formula & case & theory & remark & segregation energy from a substitutional site in bulk Mo (negative if bound) [eV] \\
\hline
W at the (530)[001] Σ17 symmetric tilt GB in bcc Mo & solute replacing Mo at 2.6 Å from the GB plane, coverage of 1 atom per 0.87 nm² & r2SCAN & this method missed its lab check & 0.07 \\
W at the Mo(110)/TiN(111) coincidence interface with N-terminated TiN & most open Mo site, solute density 1/0.98 nm⁻², coincidence cell 14:13, twist 0.8°, ε(TiN) = 0.2%, -2.7% & r2SCAN & not checked against measurements; an idealized interface, with no sites tried inside the TiN & 0.04 \\